Computed values

DFT (PBEsol) predicts that the neutral point defect P_Pd in Pd₂SrGeP in I4mm (cell size N_atoms = 25) has a density of states N(E) averaged over approximately EF ± 0.4 eV of 0.411 states/eV per atom.
DFT (PBEsol) predicts that the neutral point defect V_Na in HfLi₂Na₂O₄ in C2/m (27-atom cell, chemical potentials of the pure elements) has a defect formation energy of 3.70 eV.
MACE-MPA-0 (machine-learned potential) gives AlMn₃V₂ in P4/mmm an elastic tensor component C44 of 90.17 GPa, a VRH Poisson's ratio of 0.281, an aggregate compressional wave velocity VP of 7.192 km/s, a transverse elastic wave velocity in the polycrystal of 3.967 km/s and a Debye temperature from elastic constants of 570.9 K.
SevenNet-l3i5 (machine-learned potential) gives PbCd7S8 in Amm2 a bulk modulus K of 48 GPa.
hybrid DFT (HSE06) gives the point defect Li_Pd (12-fold site) in InPd₅Ge in P4/mmm (1 in every 20 substituted) a density of states N(E) averaged over approximately EF ± 0.4 eV of 0.201 states/eV per atom.
hybrid DFT (HSE06) gives the (110) facet of InCuPtHf in F4̄3m (t_film = 9.1 Å) (remark: doubtful: it includes the strain energy of another functional's geometry) a specific surface energy of 1.64 J/m^2.
TASK gives PdSr₂ in I4/mcm a density of states N(E) averaged over approximately EF ± 0.2 eV of 0.377 states/eV per atom.
hybrid DFT (HSE06) predicts that Al₄Au₇PtHf₄ in Imm2 (two solute atoms near each other) (remark: doubtful: it includes the strain energy of another functional's geometry) has an E_int of the pair (< 0 for attraction) of 0.136 eV.
r²SCAN+D3(BJ) predicts that the (110) surface of CaSc4Ga5 in P4/mmm (4.8 Å film) has a work function Φ of 3.53 eV.
mBEEF gives the point defect W_Ti in Ga₄Nb₂Ti in I4/mmm (1 in every 4 substituted) (remark: doubtful: it includes the strain energy of another functional's geometry) an energy of substitution of 2.76 eV.
AM05 gives a neutral Nb vacancy (site 6 of 6) in Nb4AsP3 in Pmm2 (32-atom cell) a calculated energy gap between occupied and unoccupied states of 0.000 eV.
r²SCAN+SOC gives In₃MgLaSr₃ in R3m (remark: doubtful: it includes the strain energy of another functional's geometry) an E_mix (ref. La₄MgIn₃ and Sr₄MgIn₃, both R3̄m) of 11.07 meV/atom.
hybrid DFT (HSE06) predicts that the neutral point defect V_Se (site 1 of 5) in Pt₃ZrSe₅Te₃ in P3m1 (cell size N_atoms = 36) has a density of states N(E) averaged over approximately EF ± 0.4 eV of 0.264 states/eV per atom.
DFT (r2SCAN) predicts that Ta substituting for Sr in SrCu2O3 in Cmmm (1 in 6) has a density of states N(E) averaged over approximately EF ± 0.4 eV of 0.327 states/eV per atom.
DFT (PBEsol) predicts that the (10-10) surface of Fe3Sn in P63/mmc (9.3 Å film) has a magnetic moment of 1.65 μB per atom.
optB88-vdW gives a two-dimensional crystal of PtSnSe₄ in C2/m (2 layers thick) a cleaving energy of 0.38 J/m^2.
SG4 predicts that Mg5GaSn in P4/mmm (remark: doubtful) has a density of states N(E) averaged over approximately EF ± 0.4 eV of 0.286 states/eV per atom.
r²SCAN+rVV10 predicts that PdCaGe in P2₁/c has a volume of 20.2 Å^3/atom.
AM05 gives the point defect P_Sb in SnCu₂SrSb₂ in P3̄m1 (1 in every 8 substituted) a density of states N(E) averaged over approximately EF ± 0.4 eV of 0.215 states/eV per atom.
PET-OMAD-S (machine-learned potential) predicts that the (11-20) surface of Ru2Ir2CuAl3 in R-3m (4.2 Å film) has a specific surface energy of 2.26 J/m^2.
N12 predicts that the (010) facet of AlYO₃ in Pmc2₁ (t_film = 11.3 Å) (remark: doubtful: it includes the strain energy of another functional's geometry) has a specific surface energy of 1.29 J/m^2.
hybrid DFT (HSE06) predicts that the (100) surface of SrCo2Ga5 in Immm (9.9 Å film) has a density of states N(E) averaged over approximately EF ± 0.2 eV of 0.499 states/eV per atom.
r²SCAN+D3(BJ) gives a sheet of Ag2RhBr6 in P-31m (1 layer) a mean distance to the closest neighbouring atom of 2.557 Å, a height difference Δz between the highest and lowest atoms of 2.934 Å and a unit-cell parameter a of 6.764 Å.
SevenNet-l3i5 (machine-learned potential) gives ordered ScFe₂Si₀.₅Ge₀.₅C in Amm2 a volume of 12.6 Å^3/atom.